Simulation summary

Crystal, Case, Method, Remark, Fermi level above the 4H-SiC VBM at which charge states 0 and -1 have equal formation energy [eV]
Si vacancy with added 2 H near the interface of nitrided SiO2 on 4H-SiC(11-20), 2.2 Å into the 4H-SiC from interface 1, TASK, one site in one model; a broken-symmetry spin state; the same calculation in HSE06 missed its lab check, 1.15